Computed values

Cobalt on the hafnium site in monoclinic HfO2 [P21/c] (total magnetic moment 2 μB for q = +1 and 3 μB for q = 0, metastable configuration at q = 0) was studied in r²SCAN (remark: the same atoms are lower as another defect; the spin is unsure; a lower electronic state was found; the host also self-traps holes; such energies were too low in their lab check), where its vertical photoionization energy (hole release from charge +1) equals 1.51 eV.